Calculations on the (010) surface of La2PdZn (P21/m) (9.2 Å film) with PET-MAD-S 1.6 (machine-learned potential) yield a surface energy of 0.99 J/m2.
With WC, we obtain for a (1 0 0)-oriented surface of BiRhSr (P2_1/m) (10.9 Å thick) (remark: doubtful: it includes the strain energy of another functional's geometry) a surface energy of 0.58 J/m2.